crystal	symmetry	case	theory	average DOS within approximately ±0.2 eV of the Fermi level [states/eV per atom]	spin polarisation near the Fermi level [%]	maximum local spin moment [Bohr magnetons]
CrAu3	Pm-3m	+2% biaxial strain in the (001) plane, other dimensions held	HSE06	0.245	-33.82	4.193